crystal  space group  system  theory  remark  ²⁹Si a_iso [MHz]  axial component b of the ²⁹Si hyperfine tensor (A∥ = a + 2b) [MHz]
diamond cubic Si  No. 227  Al substitutional paired with a B substitutional, charge -1, spin 1/2, about C3v symmetry, nucleus: Si with 3 Si at 2.34 to 2.37 Å and 1 Al at 2.46 Å, 3.99 Å from the atom with the most spin, mean of 3 alike  DD-PBE0 on HSE06 geometries  probably depends on the cell's size; the isotropic part lacks core polarization  -2.31  -2.18